DFT results

Calculations on NaMgScWO6 (space group R3) with DFT (r2SCAN) yield a total magnetic moment per atom of 0.00 μ_B/atom. Calculations on monoclinic Ba2GeO3 (space group Pm) with DFT (r2SCAN) yield a total magnetic moment per atom of 0.00 μ_B/atom. Calculations on rhombohedral MgMn2MoO6 (space group R3) with r2SCAN+U yield a V/N of 11.1 Å3/atom. Calculations on orthorhombic samarium cuprate (space group Cmce) with r2SCAN+U yield a V/N of 13.2 Å3/atom. With hybrid DFT (HSE06), we obtain for tetragonal Cs4MnFe3O8 (space group P4_2/m) a V/N of 18.6 Å3/atom. Calculations on orthorhombic Cu3O2 (space group Cmmm) with DFT (r2SCAN) yield a ΔH_f of -0.55 eV atom⁻¹. With DFT (r2SCAN), we obtain for CrAl2 (space group I4/mmm) a V/N of 14.1 Å3/atom. Calculations on cubic In4C4PH12ClF12 (space group F-43m) with DFT (r2SCAN) yield a total magnetic moment per atom of 0.00 μ_B/atom. Calculations on orthorhombic ScNbO3 (space group Pmmn) with DFT (r2SCAN) yield a ΔH_f of -3.23 eV atom⁻¹. With DFT (r2SCAN), we obtain for tetragonal Zr3MnC (space group P4/nmm) a D_calc of 6.40 g/cm^3, an energy above the lowest-energy combination of other phases of 164 meV per atom, an atomisation energy per atom of 5.92 eV atom⁻¹ and a DOS(E_F) of 0.73 per eV per atom. With DFT (r2SCAN), we obtain for tetragonal TaFeAl2 (space group P4/nmm) (nonmagnetic calculation) a ΔH_f of -0.11 eV atom⁻¹. Calculations on cubic La2MgAl (space group Fm-3m) with DFT (r2SCAN) yield a ΔH_f of -0.27 eV atom⁻¹. Calculations on Hf2VN4 (space group Fd-3m) with DFT (r2SCAN) yield a shear elastic modulus of 121 GPa and a Young's modulus of 312 GPa. With r2SCAN+U, we obtain for tetragonal WTc2O6 (space group P4_2/mnm) (nonmagnetic calculation) a ΔH_f of -1.77 eV atom⁻¹. Calculations on MgV3O8 (space group P21/c) with r2SCAN+U yield a ΔH_f of -2.52 eV atom⁻¹. Calculations on hexagonal Mg2ZrCrC2N2 (space group P6_3/mmc) with DFT (r2SCAN) yield a D_calc of 4.70 g/cm^3, an energy above the lowest-energy combination of other phases of 66 meV per atom, an atomisation energy per atom of 5.43 eV atom⁻¹ and a DOS(E_F) of 0.09 per eV per atom. Calculations on monoclinic Ag2Zn2SiO5 (space group P2_1) with DFT (r2SCAN) yield a total magnetic moment per atom of 0.00 μ_B/atom. Calculations on hexagonal Sc2Sn (space group P-62m) with DFT (r2SCAN) yield a total magnetic moment per atom of 0.66 μ_B/atom. Calculations on naphthalene (C10H8) with r2SCAN+rVV10 yield a bulk elastic modulus of 11 GPa. With DFT (r2SCAN), we obtain for orthorhombic Li4Be3O5(101) (space group Imm2) a surface energy γ of 1.06 J/m2. With DFT (r2SCAN), we obtain for hexagonal Ca3Si4(12-31) (space group P6_3/m) (remark: may be polar) a surface energy γ of 1.02 J/m2. With r2SCAN+rVV10, we obtain for NiHfS3 (space group R-3m) a V/N of 19.8 Å3/atom. With DFT (r2SCAN), we obtain for Sr3YRuO6 (space group R-3c) a ΔH_f of -2.80 eV atom⁻¹. Calculations on trigonal MgPdInSb3 (space group P3m1) with r2SCAN+rVV10 yield a D_calc of 6.33 g/cm^3, an energy above the lowest-energy combination of other phases of 80 meV per atom, an atomisation energy per atom of 3.20 eV atom⁻¹ and a DOS(E_F) of 0.36 per eV per atom.